Computed values

Mo2SSe2Te (space group P3m1), P3m1 order with 23% unlike pairs
functional: rev-vdW-DF2
energy difference ΔE with respect to the P3m1 arrangement having 8% dissimilar-atom pairs: -2.042 meV atom⁻¹